Simulation summary

PBEsol on r2SCAN geometries predicts that the recoil ejection of HfF from the surface of initially bare amorphous HfO2, with O replaced by 2 F at 10.0 per nm² (Hf at z_top − 3.39 Å (z_top = highest atom), HfF kicked as one unit along the outward normal with its shared ligands, bonded to the surface via 3 Hf-O, 2 Hf-F and 1 F-Hf, A = 1.19 nm², T = 0 K) (remark: not checked against measurements; a learned potential made the glass) has an E_removal (neutral HfF to infinite separation, unrelaxed) of 20.45 eV.
r²SCAN predicts that the recoil ejection of CuH from the surface of H/Cu(111) at a coverage of 6.1 atoms/nm² (whole-group outward normal kick of CuH (shared ligands counted), surface bonds 9 Cu-Cu + 1 Cu-H + 2 H-Cu, Cu depth 0.94 Å below the highest atom, 0.66 nm² cell at 0 K) (remark: this method missed its lab check on differences between elements' cohesive energies) has an E_removal (neutral CuH to infinite separation, unrelaxed) of 5.01 eV.